| compound | symmetry | theory | computed Eg^dir [eV] | total energy with respect to the I-42d structure [meV/atom] |
|---|---|---|---|---|
| SiSe2 | I4/mcm | HSE06+D3(BJ) | 2.361 | 44.86 |